DFT results

Within r²SCAN, SrCaTi2O6 [I-42m] is found to have a formation energy from the elements of -3.44 eV/atom. Within PBE+D3(BJ), HgCaP [P6̄2m, hexagonal] (remark: doubtful: it includes the strain energy of another functional's geometry) is found to have a formation energy from the elements of -0.61 eV/atom. GaAl₂InAsPSb₂ [Cm, monoclinic] was studied in SevenNet-l3i5 (machine-learned potential), where its formation energy from the elements equals -0.26 eV/atom. Al2GaP3O12 [C2] was studied in SevenNet-0 (machine-learned potential), where its formation energy from the elements equals -2.52 eV/atom. SnHfS₂Se₂ [Pm, monoclinic] was studied in DFT-LDA (remark: doubtful: it includes the strain energy of another functional's geometry), where its formation energy from the elements equals -0.90 eV/atom. CaF2-type NiSi₂ was studied in RPBE (remark: doubtful: it includes the strain energy of another functional's geometry), where its formation energy from the elements equals -0.26 eV/atom. When it is measured, the formation enthalpy is -94.2 kJ/mol, or -0.325 eV/atom (298 K). SiGeC2 [P-4m2] was studied in PET-OMAD-S (machine-learned potential), where its formation energy from the elements equals 0.06 eV/atom. Al₃PAs₂ [P3m1, trigonal] was studied in PBE+D3 (remark: doubtful: it includes the strain energy of another functional's geometry), where its formation energy from the elements equals -0.54 eV/atom. Within r²SCAN, In2SbAs [Cm] (remark: doubtful: it includes the strain energy of another functional's geometry) is found to have a formation energy from the elements of -0.30 eV/atom. Au₅AgLi₂ [C222, orthorhombic] was studied in GGA-PBE, where its formation energy from the elements equals -0.32 eV/atom. TiHfC₂ [C2/m, monoclinic] was studied in SevenNet-0 (machine-learned potential), where its formation energy from the elements equals -0.91 eV/atom. Within PET-OMat-S (machine-learned potential), NiPd₅ [P3̄m1, trigonal] is found to have a formation energy from the elements of 0.01 eV/atom. SnGeBi₄S₈ [C2/m, monoclinic] was studied in r²SCAN+rVV10 (remark: doubtful: it includes the strain energy of another functional's geometry), where its formation energy from the elements equals -0.43 eV/atom. Within GGA-PBE, ScInSe₃ [P6₃/mmc, hexagonal] (remark: doubtful: it includes the strain energy of another functional's geometry) is found to have a formation energy from the elements of -0.96 eV/atom. In3Ga3TeSe5 [Pm] was studied in GGA-PBE, where its formation energy from the elements equals -0.36 eV/atom. L12-ordered PtFe₃ was studied in PW91 (remark: doubtful: it includes the strain energy of another functional's geometry), where its formation energy from the elements equals -0.07 eV/atom. Within PBE+D3(BJ), MoSSe [P3̄m1, trigonal] is found to have a formation energy from the elements of -0.83 eV/atom. SrBiSbO6 [P312] was studied in GGA-PBEsol, where its formation energy from the elements equals -1.74 eV/atom. Within PET-OMAD-S (machine-learned potential), Ta₅Sb₃As [Cm, monoclinic] is found to have a formation energy from the elements of -0.29 eV/atom. Within GGA-PBEsol, AlGaNAs [Pm, monoclinic] is found to have a formation energy from the elements of -0.49 eV/atom. NbAs2 [C2/m] was studied in GGA-PBE, where its formation energy from the elements equals -0.54 eV/atom. AlSc₂YN₄ [R3m, rhombohedral] was studied in GGA-PBE (remark: doubtful: it includes the strain energy of another functional's geometry), where its formation energy from the elements equals -1.55 eV/atom. Within SCAN, zinc-blende GaAs (remark: doubtful: it includes the strain energy of another functional's geometry) is found to have a formation energy from the elements of -0.38 eV/atom. In experiments on it, the formation enthalpy is -71 kJ/mol, or -0.368 eV/atom (298 K). Within GGA-PBE, CuPt-ordered Ga2AsSb [R3m] is found to have a formation energy from the elements of -0.24 eV/atom. Within PBE+D3(BJ), InAl₃B₂P₂As₄ [C2, monoclinic] (remark: doubtful: it includes the strain energy of another functional's geometry) is found to have a formation energy from the elements of -0.10 eV/atom. Within GGA-PBE, B₆AsP₂Sb₃ [P31m, trigonal] is found to have a formation energy from the elements of 0.18 eV/atom. Within GGA-PBEsol, D019 GaTi₃ [P6₃/mmc, hexagonal] is found to have a formation energy from the elements of -0.35 eV/atom. Within DFT-LDA, a 2D sheet of Sn₄TiS₁₀ [C2/m, monoclinic] (1 layer) (remark: doubtful: it includes the strain energy of another functional's geometry) is found to have a formation energy from the elements of -0.62 eV/atom. Zr2CSe [R-3m] was studied in GGA-PBE (remark: doubtful: it includes the strain energy of another functional's geometry), where its formation energy from the elements equals -1.18 eV/atom. Within r²SCAN, In₂CdSe₄ [P4̄2m, tetragonal] is found to have a formation energy from the elements of -0.73 eV/atom. rock-salt AgCl [Fm-3m] was studied in DFT-LDA (remark: doubtful: it includes the strain energy of another functional's geometry), where its formation energy from the elements equals -0.47 eV/atom. As measured, it has a formation enthalpy of -127.1 kJ/mol, or -0.6587 eV/atom (chlorargyrite, 298.15 K). Within PBE+D3(BJ), AgLi₂Na₂Cl₃Br₂ [Imm2, orthorhombic] (remark: doubtful: it includes the strain energy of another functional's geometry) is found to have a formation energy from the elements of -1.57 eV/atom.